DFT results

1. KCuSe in P63/mmc, P substituting for Se, 1 in 8: HSE06 calculated gap between filled and empty levels 0.000 eV
2. Nb$_4$W$_3$C$_3$N$_4$ in P3m1: PET-OMat-S (machine-learned potential) bulk modulus 330 GPa
3. Hf$_3$CP in Cmcm: r²SCAN+SOC density of states within about 0.4 eV of the Fermi level 0.346 states/eV per atom
4. Hf$_3$VS$_8$ in P2/m, neutral missing S atom (Va$_{S}$) (site 3 of 4), supercell size: 24 atoms, reference: pure elements: r2SCAN (remark: doubtful: it includes the strain energy of another functional's geometry) formation energy 3.80 eV
5. Pt$_4$S$_4$SeTe$_3$ in Cm, substitutional As on the S site (As$_{S}$) (site 1 of 3), site fraction 1/12: HSE06 (remark: doubtful: it includes the strain energy of another functional's geometry) substitution energy -0.10 eV
6. Rh3NiGa2 in P-3m1: HSE06 (remark: doubtful: it includes the strain energy of another functional's geometry) formation energy -0.79 eV per atom
7. Ba2Bi in I4/mmm, Pb substituting for Bi, 1 in 10: r2SCAN (remark: doubtful: the average over energy may be far from the value at the Fermi level itself, and can even change the other way) density of states within about 0.4 eV of the Fermi level 0.451 states/eV per atom
8. Y$_2$CI$_2$ in R$\bar{3}$m, free-standing 2D crystal, thickness of 2 layers: rSCAN electron affinity 4.58 eV
9. Sc$_2$Pt$_4$AlGe(010) surface in Amm2, d$_{slab}$ = 7.0 Å: r2SCAN surface energy 1.71 J/m²
10. Cs2AgAuBr2Cl4 in Fmmm: r2SCAN formation energy -1.28 eV per atom
11. Ta$_2$NbW$_3$C$_6$ in Cm: r2SCAN lattice constant a 5.963 Å, lattice constant b 5.719 Å, lattice constant c 7.869 Å
12. D022 TiAl3 in I4/mmm: vdW-DF2 density of states within about 0.4 eV of the Fermi level 0.469 states/eV per atom